DFT results

CGaNb₂ MAX phase, platinum at the gallium position, sublattice concentration 1/8 by rev-vdW-DF2 → average DOS within approximately ±0.4 eV of the Fermi level 0.407 states/eV per atom
HfS₄Ti (P2₁), (100) surface, 11.6 Å thick by PET-OMat-S (machine-learned potential) → specific surface energy 0.39 J/m²
B2 RuV (Pm-3m), molybdenum at the vanadium position, sublattice concentration 1/16 by r2SCAN meta-GGA → lattice constant a 2.997 angstrom, mean dopant-site bond length (CN = 8) 2.750 angstrom, ΔV/V (per-atom volumes) 1.063 %
RbSTl (P3m1), (11-20) surface, 8.6 Å thick by HSE06 hybrid DFT → avg. NN distance r_NN 2.873 angstrom, geometric slab thickness excluding atomic radii 7.145 angstrom, shortest interatomic distance 2.683 angstrom
Ag₂Ba₂S₂Se (C2/m) by DFT (PBEsol) (remark: doubtful) → electron effective mass m* 0.26 m₀
PbSe (P6₃/mmc), (11-20) surface, 4.2 Å thick by r2SCAN meta-GGA → electron affinity 3.48 eV; vs observed: PbSe (Fm-3m): electron affinity 4.2 eV
Sc4InGa3N8 (P3m1), neutral N vacancy (site 7 of 8), 48-atom cell, from the pure elements by DFT (PBEsol) → formation energy E_f 3.10 eV
Pd5HgSe (P4/mmm), Cl substituting for Se, 1 in 4 by HSE06 hybrid DFT → average DOS within approximately ±0.4 eV of the Fermi level 0.265 states/eV per atom
Au₄Ba₃ (Immm), (010) surface, 11.7 Å thick by HSE06 hybrid DFT → average DOS within approximately ±0.2 eV of the Fermi level 0.436 states/eV per atom
Al₃In₂P₃Sb₂ (R3m) by HSE06 hybrid DFT → theoretical minimum direct energy gap 0.287 eV
Ga4As3Bi (C2), Te substituting for As (site 1 of 2), 1 in 18 by DFT-LDA (remark: doubtful: it includes the strain energy of another functional's geometry) → substitution energy 0.32 eV
Mg₂NbPd₃ (P4/mmm), (110) surface, 4.1 Å thick by HSE06 hybrid DFT → average DOS within approximately ±0.2 eV of the Fermi level 0.645 states/eV per atom
AgF₄Fe (Cmcm), ruthenium at the iron position, sublattice concentration 1/6 by DFT (PBEsol) (remark: not the ground state) → total spin magnetic moment of the cell 26 μ_B, highest spin magnetic moment among all atomic sites 3.966 μ_B
GeSeTe₃Zr (Cmc2₁) by r2SCAN+D3(BJ) → electron effective mass m* 0.44 m₀
TaWMo14 (P4/mmm) by r2SCAN+SOC → average DOS within approximately ±0.4 eV of the Fermi level 0.530 states/eV per atom
InNbO4 (P2/c), S substituting for O (next to 1 Nb), 1 in 16 by HLE17 → theoretical widest gap in the density of states around E_F 2.740 eV, theoretical energy of the lowest unoccupied state relative to the highest occupied state 2.740 eV